crystal, space group, method, remark, bulk modulus [GPa]
La2Y2Sn2O, I4/mmm, GGA-PBEsol, -, 74
AlZnTa4N2, P-6m2, PET-OMat-S (machine-learned potential), -, 179
GaIn4N2Sb3, R3m, PET-OMat-S (machine-learned potential), -, 47
MnSrAs, P4/nmm, HSE06+D3(BJ), not the ground state; doubtful: it relaxed to a cell whose proportions differ from the given one's by over 8%, 48
SrBa2Br5Cl, Cm, PET-OMAD-S (machine-learned potential), -, 29
GaKF3, P-1, vdW-DF2, -, 24
Co4AlInGaGe, Pmm2, GGA-PBEsol, -, 174
Bi2CaO6, P-31m, GGA-PBEsol, -, 87
NaK2I3, P-3m1, GGA-PBEsol, -, 14
Ag2Lu2Sr3O5Se2, I4/mmm, GGA-PBEsol, -, 86
Nb4SrBaO12, P2/m, MACE-MPA-0 (machine-learned potential), -, 112
Al2InBAs4, Amm2, PET-MAD-S 1.6 (machine-learned potential), -, 71
V2Nb, Fd-3m, SevenNet-0 (machine-learned potential), -, 194
Pt2TaSSe5, P3m1, rVV10, -, 46
AlCuNi2, P4/mmm, GGA-PBEsol, -, 189
Hg2Zn2SSeTe2, Fmm2, PET-OMAD-S (machine-learned potential), -, 51
Al4Ti2Sc, I4/mmm, GGA-PBEsol, -, 104
Sb6WO12, R-3, GGA-PBEsol, -, 33
WV3C4, P-6m2, PET-OMAD-S (machine-learned potential), -, 302
YCuInGa4, P4/mmm, SevenNet-0 (machine-learned potential), -, 59
TiCdBaSe4, P4/nbm, GGA-PBEsol, -, 28
Ga6P4AsSb, P3m1, PET-OMAD-S (machine-learned potential), -, 68
HfLi2Na2O4, C2/m, PET-OMat-S (machine-learned potential), -, 72
CaPd2PGe, I4mm, GGA-PBEsol, -, 112
MnFeNi, Imm2, GGA-PBEsol, doubtful, 191
GaTlCu2Se4, I-42m, LDA, -, 68
TlCuSe2, P-4m2, r²SCAN, -, 54
CuTiHf, I4mm, PET-MAD-S 1.6 (machine-learned potential), -, 112
InTi2Si, P4/mmm, GGA-PBEsol, -, 123
NbAlSr2O6, I4/m, r²SCAN, doubtful, 185
Pt3Zr5, P-4m2, PET-MAD-S 1.6 (machine-learned potential), -, 130
AuWSe4, P2/m, SevenNet-0 (machine-learned potential), doubtful: it relaxed to a cell whose proportions differ from the given one's by over 8%, 23